{"formula": "a-InGaZnO4 obtained at a quenching rate of 270 K ps⁻¹", "case": "O atom (bonded to 1 Ga and 2 Zn; 3.49 Å from the defect) at an O vacancy (charge 0; the missing O was bonded to 1 In, 1 Ga and 2 Zn; nearest metals In at 1.6 Å, Zn at 1.8 Å, Ga at 2.3 Å, Zn at 2.8 Å and Ga at 3.4 Å)", "xc": "LAK on r2SCAN geometries", "remark": "such values missed their lab check; a learned potential made the glass", "oxygen-17 quadrupolar coupling C_Q [MHz]": 3.86}